First-principles data

With HSE06 hybrid DFT, we obtain for O3Pt2 [Cmmm] a bandgap calculated with spin–orbit coupling (SOC) of 0.00 eV.